Calculated properties

* amorphous InGaZnO4 of low density (5.53 g/cm³), H atom (neighbours In at 1.98 Å (which has 4 O), In at 2.10 Å (5 O); nearest O at 2.57 and 2.67 Å) at an O vacancy with one H 2.6 Å away (charge -1; as H on metal; the missing O was bonded to 2 In and 1 Zn; the metals nearest to the vacant site are In at 1.5 Å, In at 1.9 Å, Zn at 3.3 Å, Zn at 3.4 Å and Zn at 3.5 Å): LAK on r2SCAN geometries (remark: such values missed their lab check, which had only other elements; a learned potential made the glass; the structure isn't a minimum in HSE06; metals trap two of the electrons, and in HSE06 such forms are almost never as stable as charge +1; the sign means little, as η is near 1) ²H quadrupole coupling constant C_Q -0.024 MHz, η (EFG) 0.95
* orthorhombic MgZnO2 (Pmc21), point defect Ru_i, ordered alloy, at the chemical-potential limit that minimizes the defect formation energy, μ_Ru = 0 eV referenced to the element: r2SCAN with HSE06 band edges (remark: a lower state may be missing; the defect may not keep this charge in a larger cell; an unsure finite-size correction; not checked against measurements) energy of formation for net charge +5 with the electron chemical potential at the VBM -0.72 eV
* cubic MgZn3Se4 (P-43m), point defect Re_Zn, atomically ordered alloy: hybrid DFT (HSE06) emission FWHM at room temperature for electron capture in charge state +2 0.28 eV
* bare Pt(111), surface Pt atom (bonded to 9 Pt, and to Si of the adsorbate; 0.1 Å above the adsorbate-free surface's top heavy atom) beside the adsorbed product of the step SiH4 → SiH3* + H*, coverage 0.94 per nm²: r2SCAN on r2SCAN+rVV10 geometries (remark: the program warned about the relaxation's electronic state; the product may have lower forms) ground-state Bader charge of Pt -0.56 e, Bader atomic charge q(Pt) in the core-hole final state, hole charge counted -0.45 e
* reactant complex (RC) of the protolysis W(NH2)F5(g) + NH3(g) → W(NH2)2F4(g) + HF(g), spin-zero state: ωB97X-D3(BJ) H–F distance (bond formed in the reaction) 2.20 angstrom, Mayer bond order of the H–F bond formed in the reaction 0.00
* reaction Ir(MeCp)(chd)* → Ir(chd)* + (MeCp)* on Ir(211) precovered with 7.7 NH per nm², 1.82 nm² cell, chd: 1,3-cyclohexadiene: harmonic transition-state theory on RPBE//rev-vdW-DF2 (remark: an adsorbate's ring lies on the surface, and has nearly left its metal; the barrier may be far too high, as the path may not begin at the reactant's lowest pose; may be too fast, as any rise to the separated fragments isn't counted; the reactant is unbound in this method, so this means little) log₁₀ of the forward rate constant kf (s⁻¹) at 200 °C 0.4, log₁₀ of the forward rate constant kf (s⁻¹) at 300 °C 2.6, log₁₀ of the forward rate constant kf (s⁻¹) at 400 °C 4.1
* 4H-SiC (P63mc), F on C's site next to Sc on Si's site, 4H polytype, charge -1, spin 1/2, on the hexagonal site of Si and the quasi-cubic site of C, about Cs symmetry, nucleus: Si with 3 C at 1.87 to 1.94 Å, 2.84 Å from the atom with the most spin, mean of 2 alike: DD-PBE0 on HSE06 geometries Voronoi atomic spin population ρ 0.191 electrons
* non-crystalline Al2O3 carrying 7.2 fluorine atoms per nm² of surface, C atom (bonded to H, 2 C and Mg; C-C 1.40 to 1.43 Å, C-Mg 2.42 Å) of intact adsorbed MgCp2, adsorbate coverage of 0.90 per nm²: r2SCAN ΔSCF on r2SCAN+rVV10 geometries (remark: not checked against measurements; one small patch, and a learned potential made the glass; the surface is metastable, as it has a lower form; partly dissociated, with a bond stretched by over 18%; a bond of the surface opens) C 1s binding energy shift relative to C bonded to H, 2 C and Mg in gas-phase MgCp2 0.85 eV, ΔEi of the C 1s level w.r.t. C bonded to H, 2 C and Mg in gaseous MgCp2 1.55 eV, CLS_FS of C 1s with respect to C bonded to H, 2 C and Mg in gaseous MgCp2 -0.70 eV
* trigonal YOF, point defect P_F: hybrid DFT (HSE06) (remark: an unsure finite-size correction; the host's gap may be too narrow) (4+/6+) charge transition level above the VBM 2.10 eV
* cubic Mo (Im-3m), Ta-H pair (Ta on Mo's site and interstitial H), 108-site supercell, pair separation 2.85 Å, 2 common host neighbors, H coordinated by 4 Mo: DFT (r2SCAN) (remark: not checked against measurements) E_bind (> 0 attractive, < 0 repulsive) 0.050 eV
* β-Si3N4(0001) with respective NH2 and NH surface densities of 6.0 and 6.0 nm⁻², reaction Ta-N-H* + Ti(NMe2)4 → Ta-N-Ti(NMe2)3* + HNMe2 (next cycle's ligand exchange; following N-H* + TaCl5 → N-TaCl4* + HCl and then N-TaCl4* + NH3 → N-TaCl3(NH2)* + HCl and then N-TaCl3(NH2)* + NH3 → N-TaCl2(NH2)2* + HCl and then N-TaCl2(NH2)2* + NH3 → N-TaCl(NH2)3* + HCl and then N-TaCl(NH2)3* + NH3 → N-Ta(NH2)4* + HCl; the grafted Ta is bonded to one NH of the surface), 1.50 nm² surface cell: RPBE//r2SCAN+rVV10 (remark: not checked against measurements) pre-reaction adsorption energy (negative = energetically favorable) 0.54 eV, E_rxn at the preferred site among those considered (non-interacting reactants to non-interacting products) 0.30 eV
* gas-phase reaction Ga(OAc)3 → Ga(OAc)2 + OAc: a collision-limit estimate on CCSD(T)//PBE0-D3(BJ) (remark: not checked against measurements; the program warned about an electronic state) upper-bound log10 k(p→∞) at 200 °C, with k in s⁻¹ -30.2, upper-bound log10 k(p→∞) at 300 °C, with k in s⁻¹ -21.3, upper-bound log10 k(p→∞) at 400 °C, with k in s⁻¹ -15.1
* reaction AlCpCl* → AlCl* + (Cp)* on Al/Cu-terminated θ-CuAl2(101): optB88-vdW//rev-vdW-DF2 (remark: the same calculation in rev-vdW-DF2 missed its lab check) activation energy (Ea) relative to the adsorbed reactant state 0.39 eV
* (V_O + Cl) near the interface of amorphous SiO2 with overlying monoclinic HfO2(001), d = 0.7 Å from interface 1 into m-HfO2: HISS (remark: one site in one model; not checked against measurements) Cl binding energy at fixed charge state q = 0 (free-atom reference, positive = bound) 2.21 eV, binding energy (positive if bound) relative to a free Cl atom (Fermi level at the CBM of monoclinic HfO2) 2.53 eV
* nickel at the Σ7 twist grain boundary on the (0001) plane of hcp ruthenium, substitutional (Ru replaced), solute loading 0.75 atoms per nm²: LAK + Landauer transport (remark: the same calculation in r2SCAN missed its lab check on pure metals' clean boundaries; may not be converged) segregation-induced change in GB specific resistance -0.007 fΩ m², area-specific resistance 0.626 fΩ m², 1 − T̄ (T̄ = mean electron transmission probability) 51.5 %, Landauer conductance per unit cross-sectional area 0.8221 ×10¹⁵ S/m²
* amorphous SiO2 with Si-CH3 at a density of 4.1 nm⁻², one impact of a neutral 15 eV Ar atom, incident along the normal, on a line that passes 0.98 Å from H 1.2 Å above the top and 1.54 Å from H 1.4 Å above the top, slab at 0 K: r2SCAN molecular dynamics (remark: the total energy wasn't well conserved; one trajectory, not a mean; a learned potential made the glass) peak recoil kinetic energy of any single O atom in the slab 0.39 eV, peak recoil kinetic energy of any single Si atom in the slab 1.24 eV, peak recoil kinetic energy of any single C atom in the slab 2.53 eV, peak recoil kinetic energy of any single H atom in the slab 0.49 eV
* pristine Ag(111), ordered monolayer of the phosphonic acid C18H39O3P (R-PO(OH)2 → RPO3* + H2, R = octadecyl): r2SCAN+rVV10 on rev-vdW-DF2 geometries (remark: not checked against measurements; a small difference, which magnifies errors) reaction energy per additional molecule as coverage goes from 3.47 to 3.97 nm⁻² (negative if favourable) -0.4 eV, reaction energy per additional molecule as coverage goes from 3.97 to 4.63 nm⁻² (negative if favourable) -1.3 eV
* Cl_O defect in a-In-Ga-Zn-O with a cation ratio of In:Ga:Zn = 1:1:2, O site originally coordinated by two Zn at 1.97 and 2.07 Å and two In at 2.13 and 2.29 Å: DD-PBE0 (remark: a learned potential made the glass; not checked against measurements; one site in one model) Fermi level, counted upwards from the conduction band minimum, at which the ion takes two electrons and parts into a neutral O vacancy and a distant ion (charge +1) 0.13 eV
* Sn(NMe2)4 adsorbed on aminated monoclinic HfO2(001), with 3.8 bridging NH2 and 3.8 bridging OH per nm², coverage 0.95 per nm², intact: r2SCAN+rVV10 (remark: the surface is metastable, as it has a lower form; at best metastable, as a reacted form is lower in r2SCAN+rVV10) net QTAIM charge of the adsorbate -0.03 e, adsorption-induced vacuum level shift 0.07 eV
* reaction Al(Me-amd)I2* → Al(Me-amd)I* + I* on Al-terminated NiAl(100), Me-amd: N,N'-dimethylacetamidinate: RPBE//rev-vdW-DF2 (remark: this method puts whole depositions too far uphill; a bond is so stretched that an adsorbate may be little more than its pieces) surface reaction energy ΔE, each adsorbate in its own cell -0.62 eV
* hexagonal La2O3, point defect Si_La, spin magnetic moments of 1 and 0 μB in charge states 0 and -1, respectively, metastable in charge state 0: HISS (remark: one charge is never the lowest (negative U); this method missed its lab check) acceptor ionization energy (-/0) 4.27 eV, (-/0) charge transition level below the CBM 1.63 eV
* zinc-blende GeSi, point defect S_Ge, ordered approximant, zero net defect charge: HSE06 (partly with r2SCAN force constants) + T-matrix (remark: not checked against measurements; rough, as its electronic state depends on the k-points; the real, disordered material conducts heat much less well; rough, as a distortion around the defect is nearly unstable; the force constants are rough) lowest phonon scattering resonance frequency (sharp or broad) from phase-shift analysis 1.4 THz
* amorphous hydrogenated silicon with 10 at.% hydrogen content (simulated as H12Si108), reaction Si-Si + HCl → Si-Cl + H-Si of one molecule with one Si-Si bond, mean from a sample of 2 typical bonds: r2SCAN on r2SCAN+rVV10 geometries (remark: barely checked against measurements; a learned potential made the glass; some cells of the glass have a lower form; probably about 0.2 eV too low, to judge by coupled cluster on molecules; many such bonds gave no path; the molecule may have easier ways to react; at some sites the attacked bond doesn't fully break) energy of the activated complex relative to the free gas and the bare glass 1.10 eV
* clean (001) face of TiSi2 in the C54 structure, Hf atom (bonded to 4 N, and to 2 Si of the surface) of intact adsorbed Hf(NEtMe)4, adsorbate coverage of 0.64 per nm²: r2SCAN+rVV10 (remark: the thin slab distorts; the surface is metastable, as it has a lower form) smallest bond length d(Hf–N) 2.05 angstrom, Hf-N bond length (max) 2.36 angstrom, shortest Hf–Si bond length to the surface 2.88 angstrom, max. Hf-Si bond length (adsorbate-substrate) 2.93 angstrom, z − z(top heavy atom of the adsorbate-free surface) 2.6 angstrom
* silicon (100) surface in the 2×1 reconstruction with one hydrogen atom at each end of every dimer, etch step H2O2(g) → H2O (near the surface, with no covalent bond to it) + O (on the site's neighbour Si and a further Si), with the surface's Si-Si and As-Si parted (the first reaction of H2O2 near the Si-Si back bond of (*Si)2(*SiH)SiH; doped with As; As in place of a subsurface Si, two bonds from the site), 1.18 nm² supercell: r2SCAN+rVV10 (remark: a state is metallic, and so sensitive to the k-mesh) change in zero-point energy from the adsorbed reactant to the transition state -0.09 eV, ZPE correction to the transition-state energy relative to the separated reactants -0.06 eV, zero-point vibrational energy (ZPVE) correction to the pre-reaction adsorption energy 0.04 eV
* cubic Mg3CdTe4 (P-43m), point defect Ru_i, atomically ordered alloy: DD-RSH-CAM (remark: a lower state may be missing; this method missed its lab check on levels) no-phonon line energy for hole trapping by the defect in charge state 0 2.13 eV, lattice relaxation energy for hole capture by the 0 charge state 0.43 eV, free-to-bound emission peak (radiative hole capture, initial q = 0) 1.70 eV, PL band width W(300 K) for hole capture by the 0 state 0.36 eV
* lone W adatom on the Ni-alloyed Cu(100) surface, with Ni in 25% of top-layer sites: r2SCAN+rVV10 (remark: functionals disagree on its spin; the added element's arrangement is assumed) adatom–surface-atom exchange energy -1.118 eV
* H2O2 on Rh(111) with 1.9 preadsorbed MeCp ligands per nm², 1.57 nm² surface supercell: rev-vdW-DF2 net atoms-in-molecules (AIM) charge of the adsorbate -0.11 e, adsorption-induced work function shift Δφ 0.16 eV, highest adsorbate normal-mode frequency (harmonic approximation) 3295 cm^-1
* the gas-phase ligand exchange Rh(C2H5)Cl2 + Zn(C2H5)2 → Rh(C2H5)2Cl + Zn(C2H5)Cl: CCSD(T)//ωB97X-D3(BJ) (remark: not checked against measurements; a ground state's spin is unsure) enthalpy of reaction at 298 K -146.8 kJ/mol
* gaseous ZnMePh, name: methyl(phenyl)zinc: binary-encounter-Bethe (BEB) theory on G0W0 levels//ωB97X-D3(BJ) (remark: not checked against measurements) electron-impact TICS at 70 eV 20.4 Å², electron-impact TICS at 100 eV 19.9 Å², electron-impact TICS at 200 eV 16.2 Å², electron-impact TICS at 500 eV 9.85 Å², electron-impact TICS at 1000 eV 6.11 Å²
* near-interface Ga dangling bond (three N neighbours) with an extra O, SiO2 on polar-face Al0.25Ga0.75N, interface 1: metal-face Al0.25Ga0.75N(0001)/SiO2, 0.6 Å into Al0.25Ga0.75N: HISS (remark: one site in one model; a lower structure may be missing; the passivant also bonds to other atoms; the passivant doesn't stay bonded at the defect; the defect moves or rebonds away from this site; the same calculation in HSE06 missed its lab check) +1/-1 trap level above the Al0.25Ga0.75N valence band edge 1.80 eV
* amorphous In-Ga mixed oxide with a molar In-to-Ga ratio of 3:1, In atom (with a share of the trapped electrons; neighbours O at 2.04, 2.23, 2.25, 2.37 and 2.39 Å; nearest metal In at 2.87 Å; 1.96 Å from the defect) at an O vacancy (charge 0; the missing O was bonded to 3 In and 1 Ga; nearest metals In at 1.8 Å, In at 2.0 Å, Ga at 2.1 Å, In at 2.7 Å and Ga at 3.7 Å): HSE06 ΔSCF on r2SCAN geometries (remark: not checked against measurements; a learned potential made the glass; it may ionize in a larger cell) In 3d core-level shift (CLS) from the mean In binding energy in the pristine film -0.77 eV